Calculations on cubic Al7 Nb1 (#225) with PET-OMat-S (machine-learned potential) yield an aggregate compressional wave velocity VP of 5.958 km s⁻¹, a polycrystalline transverse sound velocity of 2.836 km s⁻¹ and a θD^el of 374.0 K.

With PBEsol, we obtain for orthorhombic As1 Mn5 (#65) (remark: doubtful) an aggregate compressional wave velocity VP of 6.224 km s⁻¹, a polycrystalline transverse sound velocity of 3.324 km s⁻¹ and a θD^el of 494.6 K.

Calculations on Cs2RbK3TeS2Se3 (P1) with PBEsol yield an aggregate compressional wave velocity VP of 2.727 km s⁻¹, a polycrystalline transverse sound velocity of 1.450 km s⁻¹ and a θD^el of 144.2 K.

With r2SCAN, we obtain for orthorhombic Si5 Sn1 (#44) an aggregate compressional wave velocity VP of 7.094 km s⁻¹, a polycrystalline transverse sound velocity of 4.256 km s⁻¹ and a θD^el of 498.8 K.

Calculations on Ac4SeS3Te2 (Cm) with PBEsol yield an aggregate compressional wave velocity VP of 3.462 km s⁻¹, a polycrystalline transverse sound velocity of 1.790 km s⁻¹ and a θD^el of 186.6 K.

Calculations on cubic Ce3 Co1 Sn1 (#221) with PET-OMat-S (machine-learned potential) yield an aggregate compressional wave velocity VP of 3.324 km s⁻¹, a polycrystalline transverse sound velocity of 1.577 km s⁻¹ and a θD^el of 176.0 K.

Calculations on cubic Au1 Ga1 Hf1 (#216) with PET-OMat-S (machine-learned potential) yield an aggregate compressional wave velocity VP of 3.963 km s⁻¹, a polycrystalline transverse sound velocity of 2.020 km s⁻¹ and a θD^el of 246.3 K.

With rigid-ion Morse (force field), we obtain for Sr3SiO5 (P-43m) an aggregate compressional wave velocity VP of 5.230 km s⁻¹, a polycrystalline transverse sound velocity of 2.752 km s⁻¹ and a θD^el of 360.2 K.